Computed values

formula  symmetry  case  theory  harmonic average of the effective mass of holes over crystal directions [mₑ]
YInGa2Al2Sb6  #8  -  LDA  0.132
Ga4P2AsSb  I-4  -0.8% biaxial strain in the (110) plane  PBE  0.140